Calculated properties

compound	system	method	remark	result
interfacial tellurium impurity on silicon lattice sites, MoSi2(110) on Si(111)	1.95 × 10¹⁴ atoms per square centimeter	HSE	the contact is strongly strained; a lone dopant may differ; an idealized interface; the same calculation in r2SCAN failed its lab check	dopant segregation energy (interface minus Si bulk) -1.70 eV; impurity segregation energy (interface minus bulk MoSi2) -3.45 eV
substitutional Be on Ge or Si sites at the Si0.5Ge0.5/Si(001) interface	1.69 × 10¹⁴ atoms per square centimeter	r²SCAN	the alloy is an ordered stand-in	dopant segregation energy (interface minus Si bulk) -0.54 eV; impurity segregation energy (interface minus bulk Si0.5Ge0.5) 0.10 eV; dopant energy difference (Si0.5Ge0.5 interior minus Si interior) -0.64 eV
O in place of N at the interface of In0.25Ga0.75N on GaN(0001)	0.95×10¹⁴ per cm²	r²SCAN	-	impurity segregation energy (interface minus bulk GaN) -0.51 eV; impurity segregation energy (interface minus bulk In0.25Ga0.75N) -0.07 eV
Cl interstitial at the 4H-SiC(0001)/SiO2 interface	1.74 × 10¹⁴ atoms per square centimeter	r²SCAN	a nearly equal site gives another shift; an idealized interface; this method failed its lab check	dopant segregation energy, 4H-SiC bulk to interface -5.77 eV; upward shift of the SiO2 band edges relative to those of SiC caused by the dopant -0.07 eV
Be substituting for Ga at the NiAl(001)/GaAs(001) interface	1.56 × 10¹⁴ atoms per square centimeter	HSE	the reference site may not be converged; a lone dopant may differ; an idealized interface; the same calculation in r2SCAN failed its lab check on Si and Ge	impurity segregation energy (interface minus bulk GaAs) -0.54 eV
W replacing Ti at the interface between C49-TiSi2(010) and Si(001)	1.69 × 10¹⁴ atoms per square centimeter	HSE	the contact is strongly strained; an idealized interface; the same calculation in r2SCAN failed its lab check	E_seg (bulk C49-TiSi2 → interface) -0.93 eV
interfacial silicon impurity on germanium lattice sites, NiGe(212) on Ge(001)	1.55 × 10¹⁴ atoms per square centimeter	HSE	the contact is strongly strained; an idealized interface; the same calculation in r2SCAN failed its lab check	dopant segregation energy (interface minus Ge bulk) -0.34 eV; impurity segregation energy (interface minus bulk NiGe) -0.05 eV; dopant energy difference (NiGe interior minus Ge interior) -0.29 eV
interstitial F at the Al0.25Ga0.75N/GaN(0001) interface	2.85 × 10¹⁴ atoms per square centimeter	r²SCAN	-	impurity segregation energy (interface minus bulk GaN) -0.15 eV; impurity segregation energy (interface minus bulk Al0.25Ga0.75N) -0.06 eV; energy change on moving the impurity from the interior of GaN to the interior of Al0.25Ga0.75N -0.08 eV
TiN(001)//In0.5Ga0.5As(001) interface, Mg on Ga/In site	1.44 × 10¹⁴ atoms per square centimeter	HSE	an idealized interface; the same calculation in r2SCAN failed its lab check on Si and Ge	impurity segregation energy (interface minus bulk In0.5Ga0.5As) -0.59 eV
aluminum replacing germanium or silicon at the interface of Si0.5Ge0.5 grown on (001)-oriented germanium	1.55 × 10¹⁴ atoms per square centimeter	HSE	the alloy is an ordered stand-in	dopant segregation energy (interface minus Ge bulk) 0.04 eV; impurity segregation energy (interface minus bulk Si0.5Ge0.5) -0.22 eV; dopant energy difference (Si0.5Ge0.5 interior minus Ge interior) 0.26 eV
Zn_Ge or Zn_Si at the Ge/Si0.25Ge0.75(001) heterointerface	1.59 × 10¹⁴ atoms per square centimeter	r²SCAN	the alloy is an ordered stand-in	impurity segregation energy (interface minus bulk Si0.25Ge0.75) -0.16 eV; dopant segregation energy (interface minus Ge bulk) 0.04 eV; dopant energy in bulk Ge relative to bulk Si0.25Ge0.75 -0.20 eV
Ge-for-Si substitution at the C49-TiSi2(131)//Si(111) interface	1.3 × 10¹⁴ atoms per square centimeter	HSE	an idealized interface; the same calculation in r2SCAN failed its lab check	dopant segregation energy (interface minus Si bulk) -0.05 eV; E_seg (bulk C49-TiSi2 → interface) -0.35 eV; energy change on moving the impurity from the interior of Si to the interior of C49-TiSi2 0.30 eV; ΔSBH for electrons (doped − undoped) -0.01 eV